DFT results

crystal, functional, remark, Allen-Feldman thermal conductivity at 300 K [W/(m K)], thermal diffusivity at 300 K [mm²/s]
a-GeSeS (atomic ratio Ge:Se:S = 16:75:9), r2SCAN+rVV10, a learned potential made the glass; this method failed its lab check; its conductivities tend to be low, 0.127, 0.101
"a-Hf–Ti–La–O (25.8 at.% Hf, 4.4 at.% Ti, 3.7 at.% La and 66 at.% O)", r2SCAN+rVV10, a learned potential made the glass; this method failed its lab check; its conductivities tend to be low, 0.837, 0.332
amorphous Al50Ba24Hf18La8 oxynitride with 22% N, r2SCAN+rVV10, a learned potential made the glass; this method failed its lab check; its conductivities tend to be low, 0.614, 0.303
amorphous Si53Mg31Sr16 oxide, r2SCAN+rVV10, a learned potential made the glass; this method failed its lab check; its conductivities tend to be low, 0.832, 0.403
a-GaSbSe (atomic ratio Ga:Sb:Se = 17:23:60), r2SCAN+rVV10, a learned potential made the glass; this method failed its lab check; its conductivities tend to be low, 0.180, 0.131
"a-Al–Zr–Si–O–N (30.2 at.% Al, 10.3 at.% Zr, 2.6 at.% Si, 28.4 at.% O and 28.4 at.% N)", r2SCAN+rVV10, a learned potential made the glass; this method failed its lab check; its conductivities tend to be low, 1.18, 0.494
"a-Si–Ti–P–Zr–O (19.9 at.% Si, 5.9 at.% Ti, 4.6 at.% P, 2.3 at.% Zr and 67.4 at.% O)", r2SCAN+rVV10, a learned potential made the glass; this method failed its lab check; its conductivities tend to be low, 0.802, 0.444
"a-Al–Ba–Mg–Si–O–N (20.2 at.% Al, 8.8 at.% Ba, 8.3 at.% Mg, 6.6 at.% Si, 47.1 at.% O and 9 at.% N)", r2SCAN+rVV10, a learned potential made the glass; this method failed its lab check; its conductivities tend to be low, 0.819, 0.392
"a-Zr–Y–O (29.6 at.% Zr, 4.4 at.% Y and 65.9 at.% O)", r2SCAN+rVV10, a learned potential made the glass; this method failed its lab check; its conductivities tend to be low, 1.07, 0.416
"a-Hf–O–N (38.5 at.% Hf, 30.8 at.% O and 30.8 at.% N)", r2SCAN+rVV10, a learned potential made the glass; this method failed its lab check; its conductivities tend to be low, 0.826, 0.338
a-In3SbTe2, r2SCAN+rVV10, a learned potential made the glass; this method failed its lab check; its conductivities tend to be low, 0.183, 0.145
"a-SiC:H (46 at.% Si, 47 at.% C and 7 at.% H, mass density 2.418 g cm⁻³)", r2SCAN+rVV10, a learned potential made the glass; the glass is under strong stress; this method failed its lab check; its conductivities tend to be low, 1.11, 0.581
a-SbSe (atomic ratio Sb:Se = 58:42), r2SCAN+rVV10, a learned potential made the glass; this method failed its lab check; its conductivities tend to be low, 0.174, 0.132
a-HfO2, r2SCAN+rVV10, a learned potential made the glass; this method failed its lab check; its conductivities tend to be low, 0.862, 0.335
"a-BN:H (45 at.% B, 45 at.% N and 10 at.% H, mass density 2.559 g cm⁻³)", r2SCAN+rVV10, a learned potential made the glass; this method failed its lab check; its conductivities tend to be low, 1.66, 0.748